compound & system & method & remark & result \\
\hline
a-SiO2 with an OH site density of 4.1 sites/nm² & (cyclopentadienyl)tris(dimethylamido)hafnium adsorbed on a full inhibitor layer of octylphosphonic acid (bound by OctPO3H2 + OH* → PC8H18O3* + H2O; 4.1 per nm²), less one molecule per cell,, 1.45 nm² surface unit cell, gas-phase pressure of 10 Pa & transition-state theory on rev-vdW-DF2//r2SCAN+rVV10 & not checked against measurements; one patch of a glass that a learned potential made; the reference layer relaxed to a lower form; the slab has a lower form; with estimated vibrations & log10 of the fractional coverage of physisorbed or chemisorbed intact molecules in equilibrium with the gas at 250 °C, not counting reactions -8.6 \\
a-Al2O3 with an OH site density of 7.2 sites/nm² & reaction O-H* + WOCl4 → O-WOCl3* + HCl at a full inhibitor layer of aniline (bound by aniline + OH* → C6H6N* + H2O; 4.5 per nm²), 1.11 nm² surface unit cell, gas-phase pressure of 10 Pa & transition-state theory on HSE06-D3(BJ)//r2SCAN+rVV10 & not checked against measurements; from a constrained structure, not a true saddle; its electronic state is in doubt; one patch of a glass that a learned potential made; the final products' energy is unknown; the slab has a lower form; with estimated vibrations & lg(r_net / s⁻¹) per site, competing pathways excluded, T = 250 °C -33.1; lg(r_net / s⁻¹) per site, competing pathways excluded, T = 400 °C -25.9; lg(r_net / s⁻¹) per site, competing pathways excluded, T = 550 °C -21.3 \\
clean ruthenium (10-10) surface & MoCl5 adsorbed on a full inhibitor layer of aniline (bound by aniline → C6H6N* + ½ H2; 3.3 per nm²), less one molecule per cell,, 0.92 nm² periodic slab model & rev-vdW-DF2//r2SCAN+rVV10 & not checked against measurements; its electronic state is in doubt; r2SCAN+rVV10's magnetism here may be an artefact & non-dissociative adsorption energy (negative if bound) -2.82 eV \\
model of the native oxide film on cobalt, wurtzite CoO(0001) with bridging OH at a surface density of 5.7 nm⁻² & reaction O-H* + Hf(NMe2)4 → O-Hf(NMe2)3* + HNMe2 (Hf(NMe2)4 = tetrakis(dimethylamido)hafnium) at a full inhibitor layer of (dimethylamino)trimethylsilane (bound by SiMe3(NMe2) + H* → SiC3H9* + C2H7N; 2.8 per nm²), less one molecule per cell,, 1.40 nm² surface unit cell, gas-phase pressure of 10 Pa & transition-state theory on HSE06-D3(BJ)//r2SCAN+rVV10 & not checked against measurements; with estimated vibrations & lg(r_net / s⁻¹) per site, competing pathways excluded, T = 150 °C -0.4; lg(r_net / s⁻¹) per site, competing pathways excluded, T = 250 °C -1.8; lg(r_net / s⁻¹) per site, competing pathways excluded, T = 350 °C -2.6 \\
a-HfO2 with an OH site density of 6.7 sites/nm² & reaction [C3H7O]* + HfCl4 → Cl* + [C3H7O]HfCl3 at a full inhibitor layer of isopropanol (bound by iPrOH + OH* → C3H7O* + H2O; 5.0 per nm²), 1.19 nm² periodic slab model & r2SCAN+rVV10 & one patch of a glass that a learned potential made; other bonds change too & transition-state Bader charge of the reacting O atom -1.21 e; transition-state Bader charge of the reacting Cl atom -0.73 e \\
bare W(110) & reaction Y(MeCp)3 → C18H20Y* + H* (by C-H scission; Y(MeCp)3 = tris(methylcyclopentadienyl)yttrium) at a full inhibitor layer of aniline (bound by aniline → C6H6N* + ½ H2; 2.7 per nm²), 1.48 nm² cell & r2SCAN+rVV10 & not checked against measurements; the inhibitors move aside, over an unknown barrier & saddle-point energy relative to the isolated reactants 0.15 eV; Ea from the adsorbed state 1.24 eV; change in transition-state energy due to the inhibitor (inhibited − uninhibited, most favorable site on each) 3.93 eV; ΔE, separated reactants → adsorbed products -0.63 eV \\
TiN(111), with a full layer of O in the places of the next N, and H on one O in three, carrying the product of O-H* + Ru(EtCp)2 → O-Ru(EtCp)* + EtCpH & reaction Ru(EtCp)* + H2 → RuH(EtCp)* + H* (with that H on an atom that held the fragment), 0.93 nm² surface unit cell, gas-phase pressure of 10 Pa & transition-state theory on r2SCAN+rVV10 & not checked against measurements; the precursor's own reaction is doubtful; the reference surface relaxed to a lower form & Arrhenius activation energy Ea with the adsorbed state as initial state, T = 250 °C 0.56 eV; log10 of the first-order pre-exponential factor for reaction of the adsorbed species in s⁻¹ at 250 °C 11.1; log10 of the rate constant from the adsorbed state in s⁻¹ at 250 °C 5.7; log10(forward TOF / s⁻¹) at 250 °C, without the back reaction -1.6 \\
clean copper (111) surface & reaction C2H5S* → C2H4 + SH* at a full inhibitor layer of ethanethiol (bound by EtSH → C2H5S* + ½ H2; 6.1 per nm²), 1.48 nm² periodic slab model & RPBE//r2SCAN+rVV10 & r2SCAN+rVV10 missed its lab check on layers' densities and losses; a lower path may exist & activation energy Ea 1.72 eV \\
clean molybdenum (110) surface & MoF6 adsorbed on a full inhibitor layer of 3-hexyne (bound by hexyne → C6H9* + ½ H2; 3.3 per nm²), 1.54 nm² periodic slab model & transition-state theory on rev-vdW-DF2//r2SCAN+rVV10 & not checked against measurements; it binds more strongly between the inhibitors; the adsorbed precursor is ionized, so this holds only at about one per cell; with estimated vibrations & activation energy for molecular desorption from the Arrhenius equation at 400 °C 1.06 eV; log10 of the molecular desorption rate constant in s⁻¹ at 250 °C 5.0; log10 of the molecular desorption rate constant in s⁻¹ at 400 °C 7.4; log10 of the molecular desorption rate constant in s⁻¹ at 550 °C 8.8 \\
hydroxylated rutile SnO2 (110) slab with 4.7 terminal OH/nm² and 4.7 bridging OH/nm² & reaction Ru(tmm)(CO)3 → Ru(tmm)(CO)2* + CO (Ru(tmm)(CO)3 = tricarbonyl(trimethylenemethane)ruthenium), 1.29 nm² surface unit cell, gas-phase pressure of 10 Pa & transition-state theory on rev-vdW-DF2//r2SCAN+rVV10 & this method missed its lab check on sticking probabilities; sensitive to the slab's thickness; with estimated vibrations & lg(r_net / s⁻¹) per site, competing pathways excluded, T = 150 °C -14.6; lg(r_net / s⁻¹) per site, competing pathways excluded, T = 250 °C -11.8; lg(r_net / s⁻¹) per site, competing pathways excluded, T = 350 °C -9.8; lg(r_net / s⁻¹) per site, competing pathways excluded, T = 450 °C -8.4 \\
a-Si3N4 with an areal density of 4.3 per nm² for NH2 and 4.3 per nm² for NH & reaction N-H* + Ni(dmap)2 → N-Ni(dmap)* + Hdmap (Ni(dmap)2 = bis(1-dimethylamino-2-propoxo)nickel), 2.33 nm² periodic slab model & r2SCAN+rVV10 & this method missed its lab check on barriers; a lower, reacted state exists; a structure isn't fully relaxed; its edge-sharing tetrahedra may be unusually reactive; its electronic state is in doubt; one patch of a glass that a learned potential made; the slab has a lower form & Ea from the adsorbed state 1.19 eV \\
native copper oxide modeled as Cu2O(100) with 5.6 bridging OH nm⁻² & reaction Ru(EtCp)2 → C14H17Ru* + H* (by C-H scission, and then H2O leaves to the gas; Ru(EtCp)2 = bis(ethylcyclopentadienyl)ruthenium) at a full inhibitor layer of 3-hexyne (bound by hexyne + H* → C6H11*; 2.8 per nm²), 1.43 nm² surface unit cell, gas-phase pressure of 10 Pa & transition-state theory on optB88-vdW//r2SCAN+rVV10 & not checked against measurements; from a constrained structure, not a true saddle; the highest top is that of the by-product's leaving; with estimated vibrations & Arrhenius activation energy Ea with the adsorbed state as initial state, T = 250 °C 2.35 eV; log10 of the rate constant from the adsorbed state in s⁻¹ at 250 °C -8.6; base-10 logarithm of the reactive sticking coefficient, 250 °C -18.9 \\